Computed values

| Formula | Symmetry | Functional | Mean Bader basin volume (V) [Å³] | Mean Bader basin volume (O) [Å³] |
|---|---|---|---|---|
| triclinic V₃O₇ | P1 | r²SCAN+U+rVV10 | 7.5 | 16.1 |